GGA-PBEsol gives InGaBN3 [P3m1] a CBM effective mass of 0.18 mₑ.
PET-OMat-S+D3(BJ) (machine-learned potential) predicts that CdHgS2 [#156] has a V/N of 25.6 Å^3/atom.